Simulation summary

A 2D form of monoclinic ordered Hf0.5Zr0.5SSe (space group Cm, No. 8) (number of layers: 3) was studied in rev-vdW-DF2 (remark: doubtful), where its ionization potential equals 6.1 eV.
Within HISS, a neutral vacant O site in trigonal Sc6O (space group P-31m, No. 162) (calculated in a cell of 28 atoms) is found to have a density of states within about 0.4 eV of the Fermi level of 1.099 states/eV per atom.
Within PBEsol+U, a neutral Li interstitial in Li4NpO5 (space group I4/m) (30-atom cell) (remark: doubtful) is found to have a calculated widest gap near the Fermi level of 1.048 eV.
The (100) surface of Ti2Co (space group I4/mcm) (5.8 Å film) was studied in PET-MAD-S 1.6 (machine-learned potential), where its surface energy equals 2.4 J/m2.
the (110) tetragonal ordered Mg0.5Zn0.5Zr2 surface (space group P4/mmm, No. 123) (6.6 Å thick film) was studied in HSE06, where its calculated band gap equals 0.0 eV.
Within r2SCAN, a neutral H interstitial in ZrTi3Fe4 (space group P4/mmm) (32-atom cell, from the pure elements) (remark: doubtful) is found to have a formation energy of -0.1 eV.
Br substituting for Cl in a sheet of Y2GeCl2 (sublattice concentration 1/14) was studied in r2SCAN, where its lattice constant a equals 4.081 Å, its height between the outermost atoms equals 6.563 Å, its mean distance from the doped site to its 3 nearest neighbours equals 2.971 Å and its change in area per atom equals 0.200 %.
Within PBEsol, orthorhombic PtNb2Zr (space group Ama2, No. 40) is found to have a volume of 18 Å³/atom.
Within rMS-RPBEl, a film with its surfaces parallel to the (11-20) planes of La2SbSe (approx. thickness: 9 Å, orientation: {110} (parent cubic basis)) is found to have a density of states within about 0.2 eV of the Fermi level of 0.475 states/eV per atom.
Within optB88-vdW, BaAg2InSe4 (space group I-42m) (remark: doubtful: the average over energy may be far from the value at the Fermi level itself, and can even change the other way) is found to have a density of states within about 0.4 eV of the Fermi level of 0.287 states/eV per atom.
the (010) orthorhombic Cu2La2O5 surface (space group Pbam, No. 55) (10.4 Å thick film) was studied in LDA, where its density of states within about 0.2 eV of the Fermi level equals 0.322 states/eV per atom.
Within mTASK, the (100) surface of Zr2Si (space group I4/mmm) (9.7 Å film) is found to have a density of states within about 0.2 eV of the Fermi level of 0.815 states/eV per atom.
Within HISS, a neutral Sn-on-Si antisite (site 4 of 5) in SnSi4 (space group Cm) (30-atom cell) is found to have a calculated widest gap near the Fermi level of 0.828 eV and a calculated gap between filled and empty levels of 0.828 eV.
Si substituting for Ru in triclinic RuLaBa2O6 (space group P-1, No. 2) (sublattice concentration 1/4) was studied in BLYP (remark: not the ground state; doubtful: it includes the strain energy of another functional's geometry), where its substitution energy equals -2.6 eV.
Within r2SCAN, trigonal W3Ta3C2N4 (space group P3m1, No. 156) is found to have a formation energy of -0.8 eV/atom.
Within HSE06, the (111) surface of Ni8N (space group Fm-3m) (4.1 Å film) (remark: doubtful: the cells may be in different spin or electronic states, so their differences needn't come from the stated change) is found to have a work function of 4.4 eV.
Within r2SCAN, Te substituting for S (site 2 of 4) in HfTiS2Se2 (space group P3m1) (1 in 12) (remark: doubtful: it includes the strain energy of another functional's geometry) is found to have a substitution energy of 1.5 eV.
A 2D form of trigonal Ti2HfTe6 (space group P-31m, No. 162) (number of layers: 4) was studied in r²SCAN+SOC, where its density of states within about 0.2 eV of the Fermi level equals 0.411 states/eV per atom.
Within HSE06, trigonal Ru3Zr2Hf (space group P-3m1, No. 164) is found to have a density of states within about 0.4 eV of the Fermi level of 0.177 states/eV per atom.
orthorhombic ordered Ba1.5Sr0.5PdAg3Ga4 (space group Fmm2, No. 42) was studied in PBEsol, where its density of states within about 0.4 eV of the Fermi level equals 0.560 states/eV per atom and its energy of mixing from Ba2PdAg3Ga4 and Sr2PdAg3Ga4 in the P-4m2 structure equals 0.038 meV/atom.
Within AK13, a neutral vanadium-on-Cr antisite defect in rhombohedral GaCrV2O6 (space group R3, No. 146) (calculated in a cell of 40 atoms) is found to have a net spin moment of the cell of 5.002 μB and a largest spin moment on one atom of 2.825 μB.
rhombohedral ordered Ta0.875Nb0.125C (space group R-3m, No. 166) was studied in r2SCAN, where its density of states within about 0.4 eV of the Fermi level equals 0.304 states/eV per atom.
the (010) monoclinic InYSe3 surface (space group P2_1/m, No. 11) (6.2 Å thick film) was studied in GW (G0W0 from PBE), where its calculated smallest direct gap equals 3.292 eV.
orthorhombic Al4Cu2Ir (space group Cmmm, No. 65) was studied in PBEsol, where its density of states within about 0.4 eV of the Fermi level equals 0.221 states/eV per atom.
Within HSE06, the (100) tetragonal ZnCu2Sr2O2Se2 surface (space group I4/mmm, No. 139) (6.0 Å thick film) is found to have an ionization potential of 4.1 eV.
Within optB88-vdW, a neutral vacant Cs site in orthorhombic ZrLi2Cs2Se4 (space group C222, No. 21) (calculated in a cell of 36 atoms) is found to have a calculated widest gap near the Fermi level of 2.605 eV and a calculated gap between filled and empty levels of 0.000 eV.
Within PBEsol, In substituting for Ge in triclinic Pt3Ge2Si2 (space group P-1, No. 2) (sublattice concentration 1/10) is found to have a substitution energy of 0.4 eV.
Within r2SCAN, Au substituting for Pt in LaPtPdGa2 (space group Cmme) (1 in 6) is found to have a substitution energy of 0.9 eV.
A neutral vacant Bi site in tetragonal Bi4Y5Te (space group I4/m, No. 87) (30-atom supercell, referenced to the pure elements) was studied in PBEsol, where its formation energy equals 3.0 eV.
orthorhombic MnK2I3Cl3 (space group Fmm2, No. 42) was studied in HSE06, where its magnetic moment equals 0.3 μB/atom.
Ir substituting for Cu in ilmenite-type VCuO3 (space group R-3, No. 148) (sublattice concentration 1/8) was studied in PBEsol, where its net spin moment of the cell equals 2 μB and its largest spin moment on one atom equals 0.336 μB.
Within HSE06, tetragonal TaP (tantalum monophosphide) (space group I4_1md, No. 109) is found to have a calculated gap between filled and empty levels of 0.000 eV.